Calculated properties

Compound & Space group & Case & Theory & Remark & Mean defect scattering rate of 1 THz phonons [ns⁻¹] \\
\hline
β-Ga2O3 & C2/m & Ir on Ga's site, octahedral Ga site, neutral, 1e20 defects/cm³ & HSE06 (partly with r2SCAN force constants) + T-matrix and Boltzmann transport & the same calculation in r2SCAN missed its lab check; the longest shear waves are probably too slow & 0.36 \\